Calculated properties

[r2SCAN molecular dynamics] H/Si(100)-(2×1) (1 H per dimer atom, then H → I at 6.8 nm⁻²), recoil ejection of I from the surface, outermost I atom with 1 I-Si bond to the surface, recoil along the outward surface normal, 1.18 nm² cell, 0 K (remark: not checked against measurements): outward kinetic energy of the emitted iodine atom far from the surface, estimated for a recoil of 3.732 eV = 0.18 eV, outward kinetic energy of the emitted iodine atom far from the surface, estimated for a recoil of 4.142 eV = 0.67 eV